formula & symmetry & theory & result \\
\hline
orthorhombic TaIrCu & Cmcm & r²SCAN+D3(BJ)-ATM & volume 15.0 Å³/atom \\
cubic Hf$_4$GeC$_3$ & Pm-3m & DFT-PBEsol & bulk modulus 205 GPa \\